Computed values

DFT (PBEsol) run on Zr2Pt2GaBi (I-42d) finished: lowest q = 0 optical phonon frequency ν_opt (minus sign if imaginary) = 81.93 cm^-1
DFT (PBEsol) run on InSeO3F (P21/m, no. 11) finished: lowest q = 0 optical phonon frequency ν_opt (minus sign if imaginary) = 26.15 cm^-1
DFT (PBEsol) run on Pd7BiTe2 (I4/mmm, no. 139) finished: lowest q = 0 optical phonon frequency ν_opt (minus sign if imaginary) = 39.88 cm^-1
PET-OMat-S (machine-learned potential) run on Zr2PtSi2 (P4/mbm, no. 127) finished: lowest q = 0 optical phonon frequency ν_opt (minus sign if imaginary) = 72.64 cm^-1
SevenNet-l3i5 (machine-learned potential) run on Ir2CoGe4 (C2/m, no. 12) finished: lowest q = 0 optical phonon frequency ν_opt (minus sign if imaginary) = 83.34 cm^-1
DFT-LDA run on Ba3Pd2Zn4 (C2/m, no. 12) finished: lowest q = 0 optical phonon frequency ν_opt (minus sign if imaginary) = 49.92 cm^-1
PET-OMat-S (machine-learned potential) run on CaIrFeGe2 (I-4m2, no. 119) finished: lowest q = 0 optical phonon frequency ν_opt (minus sign if imaginary) = 106.5 cm^-1
PET-OMat-S (machine-learned potential) run on Ir2Co2NiAl5 (P2/m, no. 10) finished: lowest q = 0 optical phonon frequency ν_opt (minus sign if imaginary) = 106.2 cm^-1
PET-OMat-S (machine-learned potential) run on Nb2Ru3Al (P4/mmm, no. 123) finished: lowest q = 0 optical phonon frequency ν_opt (minus sign if imaginary) = 96.75 cm^-1
SevenNet-l3i5 (machine-learned potential) run on BaV2F6 (P-31m) (remark: not the ground state) finished: lowest q = 0 optical phonon frequency ν_opt (minus sign if imaginary) = 88.00 cm^-1
SevenNet-l3i5 (machine-learned potential) run on KHfO3 (C2/c, no. 15) finished: lowest q = 0 optical phonon frequency ν_opt (minus sign if imaginary) = 38.10 cm^-1
DFT (PBEsol) run on Rb4PtAs2 (R-3m, no. 166) finished: lowest q = 0 optical phonon frequency ν_opt (minus sign if imaginary) = 39.27 cm^-1